First-principles data

free-standing (101) slab of polar orthorhombic (Pca21) HfO2 with 8 cation layers, polar axis c, with 2 × (OH⁻ added on the positive face and H⁺ added on the negative face) per 36 Å² cell
functional: r2SCAN+rVV10
remark: not checked against measurements
spacing between cation layers 1 and 2 (counted from the polarization's positive face): 1.690 Å
spacing between cation layers 2 and 3 (counted from the polarization's positive face): 1.891 Å
spacing between cation layers 3 and 4 (counted from the polarization's positive face): 1.695 Å
spacing between cation layers 4 and 5 (counted from the polarization's positive face): 1.851 Å
spacing between cation layers 5 and 6 (counted from the polarization's positive face): 1.695 Å
spacing between cation layers 6 and 7 (counted from the polarization's positive face): 1.891 Å

t-Hf0.5Zr0.5O2 (101) slab in vacuum (P42/nmc, 10 cation layers), indexed on a 3.6 × 3.6 × 5.2 Å cell, Hf and Zr in alternate planes, bare
functional: r2SCAN+rVV10
remark: not checked against measurements
spacing between cation layers 1 and 2 (counted from the surface, mean of both faces): 2.890 Å
spacing between cation layers 2 and 3 (counted from the surface, mean of both faces): 2.939 Å
spacing between cation layers 3 and 4 (counted from the surface, mean of both faces): 2.942 Å
spacing between cation layers 4 and 5 (counted from the surface, mean of both faces): 2.946 Å
spacing between cation layers 5 and 6 (counted from the surface, mean of both faces): 2.948 Å

a free-standing (110) film of 8 cation layers cut from monoclinic (P21/c) ZrO2, with 1 × (O added as a peroxide) on each face per 39 Å² cell
functional: r2SCAN+rVV10
remark: not checked against measurements
spacing between cation layers 1 and 2 (counted from the surface, mean of both faces): 1.246 Å
spacing between cation layers 2 and 3 (counted from the surface, mean of both faces): 2.278 Å
spacing between cation layers 3 and 4 (counted from the surface, mean of both faces): 1.450 Å
spacing between cation layers 4 and 5 (counted from the surface, mean of both faces): 2.180 Å

I41/amd TiO2 (anatase) as a freestanding (112) slab 10 cation layers thick, bare
functional: r2SCAN+rVV10
remark: not checked against measurements
spacing between cation layers 1 and 2 (counted from the surface, mean of both faces): 2.283 Å
spacing between cation layers 2 and 3 (counted from the surface, mean of both faces): 2.322 Å
spacing between cation layers 3 and 4 (counted from the surface, mean of both faces): 2.322 Å
spacing between cation layers 4 and 5 (counted from the surface, mean of both faces): 2.326 Å
spacing between cation layers 5 and 6 (counted from the surface, mean of both faces): 2.326 Å

(210) slab in vacuum with 9 cation layers cleaved from bulk rock-salt MgO (space group Fm-3m), bare
functional: r2SCAN+rVV10
remark: not checked against measurements
spacing between cation layers 1 and 2 (counted from the surface, mean of both faces): 0.952 Å
spacing between cation layers 2 and 3 (counted from the surface, mean of both faces): 0.730 Å
spacing between cation layers 3 and 4 (counted from the surface, mean of both faces): 1.091 Å
spacing between cation layers 4 and 5 (counted from the surface, mean of both faces): 0.902 Å